{"compound": "regular carbon-carbon bond close to the polar-face 4H-SiC/SiO₂ interface in model 4", "system": "in the 4H-SiC, 1.1 Å away from interface 1 with SiO₂, Si face (0001)", "method": "HISS", "remark": "one site in one model; one charge is only metastable; the same calculation in HSE06 missed its lab check", "defect level (0/-1) above EV of 4H-SiC [eV]": 4.68, "defect level (0/-2) above EV of 4H-SiC [eV]": 4.43, "defect level (-1/-2) above EV of 4H-SiC [eV]": 4.19}